Calculated properties

crystal	symmetry	functional	result
Bi2Sb2Po3Se3	No. 160	r2SCAN+rVV10	electrons per atom (filled shells, Bi 6s) 2.0; band centre from the valence band top (filled shells, Bi 6s) -10.72 eV; electrons per atom (filled shells, Bi 6p) 2.5; electrons per atom (filled shells, Sb 5s) 1.9; band centre from the valence band top (filled shells, Sb 5s) -8.70 eV; electrons per atom (filled shells, Sb 5p) 2.7
NiRhCuZn	No. 216	r²SCAN	computed band gap 0.00 eV
V3Mn5	Cmmm	r²SCAN	resistivity times mean free path along worst axis 20.5 ×10⁻¹⁶ Ω m²; spin polarisation of current 98 %
CuAgZn	No. 12	r²SCAN	nearest neighbours (Cu–Zn) 2.57 Å; nearest neighbours (Cu–Ag) 2.68 Å